Simulation summary

Compound, Symmetry, Case, Functional, Remark, Result
"hydroxylated α-Al2O3(0001), with 15.3 bridging OH per nm²", -, "reaction O-TaCl4* + H2O → O-TaCl3(OH)* + HCl (co-reactant's ligand exchange; following O-H* + TaCl5 → O-TaCl4* + HCl; the grafted Ta is bonded to one O and two OH of the surface), 1.37 nm² cell", r2SCAN+rVV10, -, "calculated thin-slab Eg including surface states prior to reaction 3.39 eV; calculated band gap Eg of the thin slab with surface states at the transition-state geometry 2.89 eV; calculated band gap of the thin slab after the reaction step (surface states included, any gas-phase product removed) 3.68 eV"
α-cristobalite SiO2(101) with 4.9 single silanols per nm², -, "band of the O-H stretch of OH bonded to Hf (the 3rd highest in wavenumber of 3 such; one mode per cell) at the reacting site before the step Hf-O-H* + ZnEt2 → Hf-O-ZnEt* + C2H6 (earlier: HfCl4 binds at O-H and loses Cl as HCl, then H2O replaces the grafted group's Cl with OH, releasing HCl (three times)), 1.6 nm² cell", r2SCAN+rVV10, such values missed their lab check in r2SCAN+rVV10, band position (harmonic approximation) 3807 cm⁻¹; Morse-corrected vibrational frequency 3623 cm⁻¹; harmonic frequency with H replaced by D 2771 cm⁻¹
orthorhombic antimony triselenide, -, "substitutional Gd impurity at the Sb site, 4c site, 6 Se neighbors at an average distance of 2.95 Å, Δμ_Gd = 0 eV and Δμ_Sb = 0 eV relative to the pure elements", r2SCAN+rVV10 with HSE06 band edges, the guest's 4f shell is frozen; not checked against measurements, E_form at the VBM (q = +2) -5.06 eV; E_form at the VBM (q = +1) -4.48 eV; E_form at the VBM (q = 0) -4.51 eV; E_form at the VBM (q = -1) -2.91 eV; E_form at the VBM (q = -2) -1.92 eV; defect formation energy E^f for a mid-gap Fermi level -4.51 eV
formation of SiHF₃ and SiF₄ from HF and SiF₃(SiF₃) in aqueous solution, -, "undissociated species, c = 1 mol/L, pure H2O as implicit solvent only", ωB97M-V/C-PCM//B3LYP-D4, checked against only a few measurements, change in Gibbs energy on reaction at 25 °C -168.6 kJ mol⁻¹
an O vacancy near the interface of orthorhombic HfO2(100) on amorphous Al2O3, -, "5.9 Å into the orthorhombic HfO2 from interface 1, at a site bonded to 3 Hf, Fermi level at the VBM of orthorhombic HfO2, against O2 molecules", HISS, one site in one model; not checked against measurements, formation energy of the defect with charge q = +1 2.10 eV; formation energy of the defect with charge q = 0 6.92 eV; formation energy of the defect with charge q = -1 12.99 eV; formation energy of the defect with charge q = -2 18.91 eV
bilayer of GaSe-type Ga2SSe (S-Ga-Ga-Se from the bottom) on PtSe2 with its upper layer shifted 7/12 of the cell's long diagonal from AbC CaaC stacking, -, "planes lettered upward from the bottom, anions in caps, common lattice by strain, AbC AbbA at slide fraction 1/3", r2SCAN+rVV10, not checked against measurements, energy relative to AbC AbbA stacking 8.62 meV per unit cell; vertical distance between the nearest atomic planes of adjacent layers 3.246 Å; electrostatic potential offset between vacuum plateaus (top minus bottom) 289.8 mV
Aurivillius-phase strontium bismuth tantalate, Cmc2₁, "substitutional In impurity at the Bi site, Δμi = 0 for all elements, relative to the elemental phases", rev-vdW-DF2 with HSE06 band edges, not checked against measurements, defect formation energy E^f for a mid-gap Fermi level 0.21 eV; preferred defect charge q with the electron chemical potential at mid-gap 0.00 e
beta-silicon nitride, -, "Rh at an interstitial site, charge 0, spin 1/2, about C1 symmetry, nucleus: Rh with 4 N at 2.38 to 2.58 Å and 2 Si at 2.52 to 2.72 Å, part of the defect and with the most spin", PBEsol on HSE06 geometries, -, N↑ − N↓ in the atom's Voronoi cell 0.815 electrons
Si₃H₈(a) → SiH₃SiHSiH₃(a) + H(a) on Si-terminated NiSi₂(111) predosed to a coverage of 15.6 Ni atoms/nm², -, simulation cell of 1.15 nm² in the surface plane, r2SCAN+rVV10//rev-vdW-DF2, not checked against measurements; an adsorbate has partly split; it may split as it lands; the surface itself rearranges; an adsorbed state may be short-lived, "reaction energy E_rxn, non-interacting separate adsorbates 0.14 eV"
the reaction TaF5* → TaF4* + F* on Al-terminated Al3Ta(110) precovered with 3.6 CH3CH(CH2)CH3 per nm², -, 1.4 nm² cell, rev-vdW-DF2, "this method missed its lab check on clean surfaces' barriers; the layer rearranges into a higher form than its reference, and a lower one may exist; an adsorbed state may be short-lived", forward activation barrier from the adsorbed reactant 0.09 eV
aqueous cleavage of the Si-H bond of SiH2(NH2)-H (a cluster model of hydrogen-rich nitride or polysilazane) by F⁻, -, "with 3 extra explicit water molecules and 1 M etchant, via an associative route", r2SCAN-D4/SMD//B3LYP-D4, this method missed its lab check; the change with temperature is unreliable, log10 of the Eyring rate constant per bond (s⁻¹) at 80 °C and 1 M etchant 3.1
wurtzite aluminum nitride, -, "Al self-interstitial, total magnetic moment 1 μB for q = +2 and 0 μB for q = +1", r²SCAN, one charge is never the lowest (negative U); such energies were too low in their lab check, vertical photoluminescence energy for electron capture at charge +2 0.66 eV; vertical photoionization energy for electron emission from charge state +1 3.14 eV; vertical emission energy for radiative capture of a hole by the defect in charge state +1 1.77 eV; vertical absorption energy for exciting a valence band electron to the defect at charge +2 4.24 eV